Simulation summary

r²SCAN predicts that YFe5Ga7 (Imm2) has a ⟨ε$_{2}$^inter⟩ (λ = 800–2500 nm) of 39.9, a volume-normalized absorption cross-section of a small spherical particle in water, averaged over λ = 700–1350 nm of 4.8 μm² per μm³ and a volume-normalized absorption cross-section of a small spherical particle in water, averaged over λ = 400–700 nm of 14.5 μm² per μm³.
r²SCAN predicts that Mg2IrSn (P63/mmc) has a ⟨ε$_{2}$^inter⟩ (λ = 800–2500 nm) of 14.1, a volume-normalized absorption cross-section of a small spherical particle in water, averaged over λ = 700–1350 nm of 5.6 μm² per μm³ and a volume-normalized absorption cross-section of a small spherical particle in water, averaged over λ = 400–700 nm of 20.1 μm² per μm³.
r²SCAN gives CaCu5-type lanthanum pentanickel a ⟨ε$_{2}$^inter⟩ (λ = 800–2500 nm) of 43.5, a volume-normalized absorption cross-section of a small spherical particle in water, averaged over λ = 700–1350 nm of 4.0 μm² per μm³ and a volume-normalized absorption cross-section of a small spherical particle in water, averaged over λ = 400–700 nm of 15.7 μm² per μm³.
r²SCAN predicts that Zr$_{4}$Os$_{2}$N (Fd$\bar{3}$m, no. 227) has a ⟨ε$_{2}$^inter⟩ (λ = 800–2500 nm) of 41.4, a volume-normalized absorption cross-section of a small spherical particle in water, averaged over λ = 700–1350 nm of 3.7 μm² per μm³ and a volume-normalized absorption cross-section of a small spherical particle in water, averaged over λ = 400–700 nm of 12.2 μm² per μm³.
r²SCAN predicts that Y$_{2}$PtGe (P2$_{1}$/m, no. 11) has a ⟨ε$_{2}$^inter⟩ (λ = 800–2500 nm) of 26.7, a volume-normalized absorption cross-section of a small spherical particle in water, averaged over λ = 700–1350 nm of 4.8 μm² per μm³ and a volume-normalized absorption cross-section of a small spherical particle in water, averaged over λ = 400–700 nm of 20.1 μm² per μm³.
r²SCAN gives spinel CuCr$_{2}$Te$_{4}$ a ⟨ε$_{2}$^inter⟩ (λ = 800–2500 nm) of 14.2, a volume-normalized absorption cross-section of a small spherical particle in water, averaged over λ = 700–1350 nm of 8.4 μm² per μm³ and a volume-normalized absorption cross-section of a small spherical particle in water, averaged over λ = 400–700 nm of 13.3 μm² per μm³.
r²SCAN predicts that La$_{6}$Rh$_{3}$Pd (P2$_{1}$/m, no. 11) has a ⟨ε$_{2}$^inter⟩ (λ = 800–2500 nm) of 36.6, a volume-normalized absorption cross-section of a small spherical particle in water, averaged over λ = 700–1350 nm of 6.6 μm² per μm³ and a volume-normalized absorption cross-section of a small spherical particle in water, averaged over λ = 400–700 nm of 15.5 μm² per μm³.
r²SCAN gives Nb$_{2}$Mo$_{2}$C$_{3}$ (C2/m, no. 12) a ⟨ε$_{2}$^inter⟩ (λ = 800–2500 nm) of 40.8, a volume-normalized absorption cross-section of a small spherical particle in water, averaged over λ = 700–1350 nm of 3.9 μm² per μm³ and a volume-normalized absorption cross-section of a small spherical particle in water, averaged over λ = 400–700 nm of 11.2 μm² per μm³.
r²SCAN predicts that CaCu$_{2}$Ga$_{2}$ (P4/nmm, no. 129) has a ⟨ε$_{2}$^inter⟩ (λ = 800–2500 nm) of 35.7, a volume-normalized absorption cross-section of a small spherical particle in water, averaged over λ = 700–1350 nm of 3.7 μm² per μm³ and a volume-normalized absorption cross-section of a small spherical particle in water, averaged over λ = 400–700 nm of 28.4 μm² per μm³.
r²SCAN predicts that Sc$_{4}$Os$_{7}$Ge$_{6}$ (Im$\bar{3}$m, no. 229) has a ⟨ε$_{2}$^inter⟩ (λ = 800–2500 nm) of 24.1, a volume-normalized absorption cross-section of a small spherical particle in water, averaged over λ = 700–1350 nm of 5.1 μm² per μm³ and a volume-normalized absorption cross-section of a small spherical particle in water, averaged over λ = 400–700 nm of 10.2 μm² per μm³.
r²SCAN predicts that hexagonal Rh6PrP4 (P-6) has a ⟨ε$_{2}$^inter⟩ (λ = 800–2500 nm) of 24.6, a volume-normalized absorption cross-section of a small spherical particle in water, averaged over λ = 700–1350 nm of 4.3 μm² per μm³ and a volume-normalized absorption cross-section of a small spherical particle in water, averaged over λ = 400–700 nm of 11.4 μm² per μm³.
r²SCAN gives Nb$_{2}$RuB$_{2}$ (P4/mnc, no. 128) a ⟨ε$_{2}$^inter⟩ (λ = 800–2500 nm) of 44.2, a volume-normalized absorption cross-section of a small spherical particle in water, averaged over λ = 700–1350 nm of 4.3 μm² per μm³ and a volume-normalized absorption cross-section of a small spherical particle in water, averaged over λ = 400–700 nm of 10.0 μm² per μm³.
r²SCAN gives Tm6Ni2Ga (Immm) a ⟨ε$_{2}$^inter⟩ (λ = 800–2500 nm) of 38.9, a volume-normalized absorption cross-section of a small spherical particle in water, averaged over λ = 700–1350 nm of 4.9 μm² per μm³ and a volume-normalized absorption cross-section of a small spherical particle in water, averaged over λ = 400–700 nm of 17.8 μm² per μm³.
r2SCAN+rVV10 gives Nb$_{8}$Fe (Fmmm, no. 69) a ⟨ε$_{2}$^inter⟩ (λ = 800–2500 nm) of 68.9, a volume-normalized absorption cross-section of a small spherical particle in water, averaged over λ = 700–1350 nm of 3.0 μm² per μm³ and a volume-normalized absorption cross-section of a small spherical particle in water, averaged over λ = 400–700 nm of 12.1 μm² per μm³.
r²SCAN predicts that SmPdAl (Pnma) has a ⟨ε$_{2}$^inter⟩ (λ = 800–2500 nm) of 39.0, a volume-normalized absorption cross-section of a small spherical particle in water, averaged over λ = 700–1350 nm of 4.5 μm² per μm³ and a volume-normalized absorption cross-section of a small spherical particle in water, averaged over λ = 400–700 nm of 19.7 μm² per μm³.
r²SCAN predicts that Mg$_{2}$Pd$_{2}$Ga (Immm, no. 71) has a ⟨ε$_{2}$^inter⟩ (λ = 800–2500 nm) of 16.9, a volume-normalized absorption cross-section of a small spherical particle in water, averaged over λ = 700–1350 nm of 6.5 μm² per μm³ and a volume-normalized absorption cross-section of a small spherical particle in water, averaged over λ = 400–700 nm of 22.9 μm² per μm³.
r²SCAN gives Sc$_{3}$NbO (Pm$\bar{3}$m, no. 221) a ⟨ε$_{2}$^inter⟩ (λ = 800–2500 nm) of 26.3, a volume-normalized absorption cross-section of a small spherical particle in water, averaged over λ = 700–1350 nm of 6.4 μm² per μm³ and a volume-normalized absorption cross-section of a small spherical particle in water, averaged over λ = 400–700 nm of 17.5 μm² per μm³.
r²SCAN gives LaNiCuSn2 (P4/nmm) a ⟨ε$_{2}$^inter⟩ (λ = 800–2500 nm) of 21.6, a volume-normalized absorption cross-section of a small spherical particle in water, averaged over λ = 700–1350 nm of 8.5 μm² per μm³ and a volume-normalized absorption cross-section of a small spherical particle in water, averaged over λ = 400–700 nm of 16.8 μm² per μm³.
r²SCAN gives BiSc$_{4}$Te$_{3}$ (I4/mmm, no. 139) a ⟨ε$_{2}$^inter⟩ (λ = 800–2500 nm) of 4.9, a volume-normalized absorption cross-section of a small spherical particle in water, averaged over λ = 700–1350 nm of 16.3 μm² per μm³ and a volume-normalized absorption cross-section of a small spherical particle in water, averaged over λ = 400–700 nm of 14.1 μm² per μm³.
r²SCAN gives Hf2Sn (P63/mmc) a ⟨ε$_{2}$^inter⟩ (λ = 800–2500 nm) of 45.3, a volume-normalized absorption cross-section of a small spherical particle in water, averaged over λ = 700–1350 nm of 4.8 μm² per μm³ and a volume-normalized absorption cross-section of a small spherical particle in water, averaged over λ = 400–700 nm of 13.6 μm² per μm³.
r²SCAN gives YNi$_{3}$ZnAl (P$\bar{6}$2m, no. 189) a ⟨ε$_{2}$^inter⟩ (λ = 800–2500 nm) of 41.3, a volume-normalized absorption cross-section of a small spherical particle in water, averaged over λ = 700–1350 nm of 4.1 μm² per μm³ and a volume-normalized absorption cross-section of a small spherical particle in water, averaged over λ = 400–700 nm of 19.7 μm² per μm³.
r²SCAN gives CHoRu$_3$ (Pm$\bar{3}$m) a ⟨ε$_{2}$^inter⟩ (λ = 800–2500 nm) of 23.2, a volume-normalized absorption cross-section of a small spherical particle in water, averaged over λ = 700–1350 nm of 6.64 μm² per μm³ and a volume-normalized absorption cross-section of a small spherical particle in water, averaged over λ = 400–700 nm of 8.7 μm² per μm³.
r²SCAN predicts that Heusler Co$_{2}$TiSi has a ⟨ε$_{2}$^inter⟩ (λ = 800–2500 nm) of 9.1, a volume-normalized absorption cross-section of a small spherical particle in water, averaged over λ = 700–1350 nm of 3.02 μm² per μm³ and a volume-normalized absorption cross-section of a small spherical particle in water, averaged over λ = 400–700 nm of 4.0 μm² per μm³.
r²SCAN gives Heusler Co$_{2}$TaAl a ⟨ε$_{2}$^inter⟩ (λ = 800–2500 nm) of 12.7, a volume-normalized absorption cross-section of a small spherical particle in water, averaged over λ = 700–1350 nm of 3.9 μm² per μm³ and a volume-normalized absorption cross-section of a small spherical particle in water, averaged over λ = 400–700 nm of 4.9 μm² per μm³.